Simulation summary

H at the asymmetric 82° grain boundary (-1 3 -2)/(-1 0 1) in C54 TiSi2, lowest arrangement found, 4.97 solute atoms per nm², with a the shortest axis and c the longest; PBEsol + Landauer transport (remark: the same calculation in r2SCAN missed its lab check on pure metals' clean boundaries); specific resistance added to the clean boundary's 0.12 fΩ m²; specific resistance 2.13 fΩ m²; mean electron reflection probability (incident from the (-1 3 -2) grain) 57.0 %; mean electron reflection probability (incident from the (-1 0 1) grain) 58.1 %; Landauer conductance per area 0.2702 ×10¹⁵ S/m²
formation of Mo(NH2)(OH)Cl4 from MoOCl4 and NH3 via gas-phase addition; CCSD(T)//ωB97X-D3(BJ) (remark: not checked against measurements; its basis overbinds saddles with such heavy atoms, so the barrier is probably too low); activation enthalpy at 298 K (from separated reactants, singlet path) 154.2 kJ/mol
gaseous Cr(OH)2, name: dihydroxochromium; ωB97M-V//ωB97X-D3(BJ); change in the cation's energy on relaxing from the neutral's geometry -0.49 eV
Si(111) terminated with one H per outermost Si atom, etch step (*Si)3SiH + HBr(g) → (*Si)2SiHBr + *SiH (HBr breaking the Si-Si back bond), 1.15 nm² cell; r2SCAN+rVV10; length of the new Si-Br bond in the product 2.26 Å; length of the new Si-H bond in the product 1.49 Å